* non-crystalline Si3N4 with 4.3 surface NH2 and 4.3 surface NH per square nanometer, tetrakis(dimethylamido)hafnium adsorbed on a full inhibitor layer of benzotriazole (bound by benzotriazole + NH2* → C6H4N3* + NH3; 3.4 per nm²), cell footprint 1.16 nm²: transition-state theory on r²SCAN+rVV10 (remark: not checked against measurements; one patch of a glass that a learned potential made; the slab has a lower form; with estimated vibrations) log10 of the molecular desorption rate constant in s⁻¹ at 150 °C 11.7
* gaseous Ni(dmp)2, dmp: 3-dimethylaminopropyl: ωB97M-V//PBE0-D3(BJ) ground-state spin multiplicity 1